Zn4HfSn3O12 [P-1] by DFT-HSE06 (remark: doubtful: it includes the strain energy of another functional's geometry) → excess enthalpy over a mechanical mixture of Pnma ZnHfO3 and Pnma ZnSnO3 -0.433 meV atom⁻¹